{"formula": "CuC2NH2Br", "sg": "P-1", "xc": "r2SCAN+D3(BJ)", "calculated smallest direct gap [eV]": 1.294}
{"formula": "Hf4NiAl", "sg": "No. 124", "case": "neutral Ni-on-Al antisite, 24-atom simulation cell", "xc": "r2SCAN", "mean outward shift of the defect site's first shell of neighbours [Å]": -0.053, "largest shift of a host atom [Å]": 0.059}
{"formula": "La2AlSi", "sg": "No. 26", "case": "Pb on the Si site, 1/8 substitution", "xc": "HSE06", "density of states within about 0.4 eV of the Fermi level [states/eV per atom]": 0.709}
{"formula": "CoPdNi3", "sg": "No. 160", "xc": "BEEF-vdW", "net moment [μB per atom]": 0.78}
{"formula": "KCoCl3", "sg": "No. 194", "xc": "PBEsol", "density of states within about 0.2 eV of the Fermi level [states/eV per atom]": 0.902, "spin polarisation near the Fermi level [%]": -88.88, "elastic constant C11 [GPa]": 35.63, "elastic constant C12 [GPa]": 15.10, "elastic constant C13 [GPa]": 9.09, "elastic constant C33 [GPa]": 56.08}
{"formula": "SrSn2Te3", "sg": "No. 164", "xc": "HSE06", "lattice constant a [Å]": 4.582, "lattice constant c [Å]": 11.30, "density [g/cm³]": 5.720, "mean distance to the nearest neighbour [Å]": 3.228, "shortest distance between two atoms [Å]": 3.203}
{"formula": "MoCr", "sg": "No. 227", "case": "(3 1 1) slab, film 5.4 angstroms in thickness", "xc": "r2SCAN", "surface energy [J/m²]": 3.41}
{"formula": "Al2GeS", "sg": "No. 122", "xc": "PET-OMat-S (machine-learned potential)", "energy of formation [eV per atom]": -0.41}
{"formula": "HfNiGe", "sg": "Pnma", "case": "(010) surface, 9.6 Å film", "xc": "HSE12s", "density of states within about 0.2 eV of the Fermi level [states/eV per atom]": 0.355}
{"formula": "BeAg2SnS4", "sg": "No. 121", "xc": "HISS", "calculated smallest direct gap [eV]": 2.002, "hole mass (harmonic mean over directions) [m_e]": 0.478}
{"formula": "TaS2", "sg": "R-3m", "case": "Sc substituting for Ta, 1 in 8", "xc": "PET-OMat-S (machine-learned potential)", "remark": "doubtful: it includes the strain energy of another functional's geometry", "substitution energy [eV]": -1.62}
{"formula": "HfTiSi", "sg": "No. 129", "case": "(1 0 1) slab, film 9.9 angstroms in thickness", "xc": "AM05", "work function [eV]": 2.38}